clean (101̄0) surface of AlN, reaction NH2N(CH3)2(g) → NH2* + N(CH3)2* (dissociative adsorption; NH2 goes to the N atom and N(CH3)2 to the Al atom) at two top atoms that face each other across a trough (bare Al and bare N), 1.23 nm² cell; r2SCAN+rVV10 (remark: charges from the smooth valence density); AIM charge of the reacting Al atom in the transition structure 2.43 e